DFT results

With HSE06@PBE, we obtain for Zn2Sn3O8 (space group P63mc) (biaxially strained by -3% in the (0001) plane) a calculated band-gap energy of 3.5 eV.